Calculated properties

hydroxylated wurtzite ZnO(0001) (5.6 bridging OH/nm²), surface Zn atom (bonded to 3 O, and to N of the adsorbate; 1.2 Å below the adsorbate-free surface's top heavy atom) beside intact adsorbed NH3, adsorbate coverage of 0.92 per nm² by r²SCAN ΔSCF on r²SCAN+rVV10 geometries (remark: the slab has an unscreened polarization field; the slab's own field lowers the top's lines by roughly 0.2 eV against the substrate's; a bond of the surface opens) → ΔBE(Zn 2p3/2) vs. the substrate peak 0.43 eV, ΔBE_initial(Zn 2p3/2) vs. substrate peak 0.28 eV
clean TiN(100) surface, Zn atom (in C2H5Zn; bonded to C, and to 2 Ti of the surface) of the adsorbed product of the step ZnEt2 → ZnEt* + Et*, adsorbate coverage of 0.86 per nm² by RPBE ΔSCF on r²SCAN+rVV10 geometries (remark: not checked against measurements; the product may have lower forms) → work-function-corrected Zn 2p3/2 core-level shift relative to Zn bonded to 2 C in gaseous ZnEt2 (adsorbate-free surface Φ added) -4.29 eV